Simulation summary

## molybdenum in Im-3m, cubic, substitutional Cu-Cu pair on Mo sites, 108-atom host supercell
PBEsol on rescaled r2SCAN geometries results
remark: the same calculation in r2SCAN missed its lab check on indium's pairs in Cu and Ag
binding energy of the lowest-energy configuration found (positive = attractive): 0.213 eV

## one C atom on free-standing monolayer 1H-WS2 with two S vacancies, one in each face and as close as they can be
r2SCAN+rVV10 results
remark: barely checked against measurements
E_b (most stable site, vs. free atom, positive when bound): 7.99 eV
ΔE vs a pristine-sheet adatom (deepest site): -6.24 eV

## ruthenium in P6_3/mmc, hexagonal, substitutional Cu-Cu pair on Ru sites, separated by 2.69 Å, their lattice sites by 2.71 Å, 4 host atoms adjacent to both, 96-site supercell
PBEsol on rescaled r2SCAN geometries results
remark: the same calculation in r2SCAN missed its lab check on indium's pairs in Cu and Ag
binding energy of the complex (positive if association is favoured): 0.208 eV

## aluminum in Fm-3m, cubic, defect pair of ruthenium and off-center fluorine, each replacing one aluminum atom,, separated by 3.37 Å, their lattice sites by 3.99 Å, 2 host atoms adjacent to both, 3 Al around F, 108-site supercell
RPBE on rescaled r2SCAN geometries results
remark: the same calculation in r2SCAN missed its lab check on indium's pairs in Cu and Ag; may include binding to the vacancy beside F; may not be converged with the k-mesh
binding energy of the complex (positive if association is favoured): 0.100 eV

## one silver atom on an unsupported, defect-free monolayer of InSe
r2SCAN+rVV10 results
remark: this method missed its lab check
adsorption energy at the most stable site, relative to the isolated atom (positive = bound): 1.04 eV

## one Nb atom on free-standing monolayer 1H-MoS2 with O substituting both S atoms of one column
rev-vdW-DF2 on r2SCAN+rVV10 geometries results
remark: the same calculation in r2SCAN+rVV10 missed its lab check; a lower state that displaces an atom of the sheet isn't counted
adsorption energy at the most stable site, relative to the isolated atom (positive = bound): 3.76 eV
relative energy of the deepest site (zero: adatom on pristine sheet): -0.79 eV

## Y single atom on free-standing 1H-phase MoS2 monolayer with one Nb dopant occupying one Mo site
r2SCAN+rVV10 results
remark: this method missed its lab check
adsorption energy at the most stable site, relative to the isolated atom (positive = bound): 4.32 eV
saddle-point energy for passing through, measured from the free-atom limit: 1.44 eV
most favourable site energy per Y atom relative to bulk Y: 0.02 eV
energy at the through-sheet saddle point with respect to bulk yttrium: 5.77 eV
relative energy of the deepest site (zero: adatom on pristine sheet): -1.68 eV
energy of the penetration transition state referenced to the adatom on the pristine sheet: 4.08 eV

## one Ru atom on free-standing pristine monolayer 1T-PtSe2
r2SCAN+rVV10 results
remark: this method missed its lab check; may not be converged; at its deepest site the atom has taken the place of one Pt, which it pushed off
adsorption energy at the most stable site, relative to the isolated atom (positive = bound): 3.77 eV
most favourable site energy per Ru atom relative to bulk Ru: 2.91 eV

## one scandium atom on an unsupported, defect-free monolayer of InSe
RPBE on r2SCAN+rVV10 geometries results
remark: the same calculation in r2SCAN+rVV10 missed its lab check; a lower state that displaces an atom of the sheet isn't counted
adsorption energy at the most stable site, relative to the isolated atom (positive = bound): 2.74 eV

## Cu in Fm-3m, Co-F pair (Co on Cu's site and F on Cu's site), 108-site supercell, 2.12 Å apart, on lattice sites 2.53 Å apart, sharing 2 host neighbours
PBEsol on rescaled r2SCAN geometries results
remark: the same calculation in r2SCAN missed its lab check on indium's pairs in Cu and Ag
binding energy of the complex (positive if association is favoured): -0.066 eV

## iridium in Fm-3m, cubic, interstitial-substitutional C-F pair, with F replacing Ir and displaced from the ideal lattice site,, 108-atom host supercell
PBEsol on rescaled r2SCAN geometries results
remark: not checked against measurements; may include binding to the vacancy beside F; the interaction reaches far, so further shells and periodic images may matter
binding energy of the lowest-energy configuration found (positive = attractive): 1.472 eV

## one Pt atom on free-standing pristine monolayer 1H-WSe2, at 6% biaxial tension
HSE06+rVV10 on r2SCAN+rVV10 geometries results
remark: the same calculation in r2SCAN+rVV10 missed its lab check
adsorption energy at the most stable site, relative to the isolated atom (positive = bound): 4.45 eV
saddle-point energy for passing through, measured from the free-atom limit: -2.76 eV

## free-standing graphene with a divacancy and a single Br atom
HSE06-D3(BJ) on r2SCAN+rVV10 geometries results
remark: barely checked against measurements
E_b (most stable site, vs. free atom, positive when bound): 0.94 eV
formation energy at the deepest site with ½ Br2 as reference: 0.21 eV
ΔE vs a pristine-sheet adatom (deepest site): -0.36 eV

## niobium in Im-3m, cubic, interstitial-interstitial H–N complex, pair at 2.58 Å in a cell of 108 lattice sites, bridged by 2 host atoms, 4 Nb in the first shell of H, 6 in that of N
r2SCAN meta-GGA results
remark: not checked against measurements; the interaction reaches far, so further shells and periodic images may matter
binding energy of the complex (positive if association is favoured): -0.106 eV

## single Pb atom on free-standing ML 1H-NbS2 with one empty S column
RPBE on rev-vdW-DF2 geometries results
remark: the same calculation in r2SCAN+rVV10 missed its lab check; a lower state that displaces an atom of the sheet isn't counted
adsorption energy at the most stable site, relative to the isolated atom (positive = bound): 3.25 eV
relative energy of the deepest site (zero: adatom on pristine sheet): 0.09 eV

## one zirconium atom on an unsupported 1H-phase MoTe2 monolayer with one tellurium vacancy on the upper side
rev-vdW-DF2 on r2SCAN+rVV10 geometries results
remark: the same calculation in r2SCAN+rVV10 missed its lab check
adsorption energy at the most stable site, relative to the isolated atom (positive = bound): 7.11 eV
saddle-point energy for passing through, measured from the free-atom limit: -2.38 eV
relative energy of the deepest site (zero: adatom on pristine sheet): -4.72 eV
energy of the penetration transition state referenced to the adatom on the pristine sheet: 0.01 eV

## one Cd atom on suspended single-layer 1H-MoSe2 with one O substituting for Se on the upper side
r2SCAN+rVV10 results
remark: this method missed its lab check
adsorption energy at the most stable site, relative to the isolated atom (positive = bound): 0.52 eV
saddle-point energy for passing through, measured from the free-atom limit: 4.44 eV
most favourable site energy per Cd atom relative to bulk Cd: 0.81 eV
energy at the through-sheet saddle point with respect to bulk cadmium: 5.77 eV
relative energy of the deepest site (zero: adatom on pristine sheet): -0.27 eV
energy of the penetration transition state referenced to the adatom on the pristine sheet: 4.69 eV

## one calcium atom on an unsupported, defect-free monolayer of GaS
HSE06+rVV10 on r2SCAN+rVV10 geometries results
remark: the same calculation in r2SCAN+rVV10 missed its lab check
adsorption energy at the most stable site, relative to the isolated atom (positive = bound): 1.51 eV
saddle-point energy for passing through, measured from the free-atom limit: 0.94 eV

## isolated Ru atom on defective free-standing ML 1T-SnS2 (one V_S, upper S sublayer)
RPBE on r2SCAN+rVV10 geometries results
remark: the same calculation in r2SCAN+rVV10 missed its lab check; a lower state that displaces an atom of the sheet isn't counted
adsorption energy at the most stable site, relative to the isolated atom (positive = bound): 5.64 eV
relative energy of the deepest site (zero: adatom on pristine sheet): -1.20 eV

## one Cl atom on free-standing graphene with a divacancy whose 4 rim atoms are replaced by N and O in turn
HSE06-D3(BJ) on r2SCAN+rVV10 geometries results
remark: barely checked against measurements
E_b (most stable site, vs. free atom, positive when bound): 1.35 eV
formation energy at the deepest site with ½ Cl2 as reference: -0.04 eV
ΔE vs a pristine-sheet adatom (deepest site): -0.68 eV

## Rh in Fm-3m, H-N pair (interstitial H and interstitial N), 108-site supercell
PBEsol on rescaled r2SCAN geometries results
remark: not checked against measurements
binding energy of the lowest-energy configuration found (positive = attractive): -0.016 eV

## ruthenium aluminide in Pm-3m, cubic, pair of substitutional copper (replacing ruthenium) and interstitial nitrogen atoms, CsCl structure type, 108-site supercell model, r = 2.18 Å, 2 common host neighbors, N next to 2 Al and 3 Ru
PBEsol on rescaled r2SCAN geometries results
remark: not checked against measurements
binding energy of the complex (positive if association is favoured): -0.253 eV

## one B atom on free-standing monolayer 1H-WS2 with a double S vacancy spanning both faces at minimum separation
HSE06-D3(BJ) on r2SCAN+rVV10 geometries results
remark: barely checked against measurements
E_b (most stable site, vs. free atom, positive when bound): 5.72 eV
ΔE vs a pristine-sheet adatom (deepest site): -3.57 eV

## one F atom on free-standing graphene with a divacancy whose 4 rim atoms each carry one H
HSE06-D3(BJ) on r2SCAN+rVV10 geometries results
remark: barely checked against measurements
E_b (most stable site, vs. free atom, positive when bound): 2.38 eV
formation energy at the deepest site with ½ F2 as reference: -1.62 eV
ΔE vs a pristine-sheet adatom (deepest site): -1.14 eV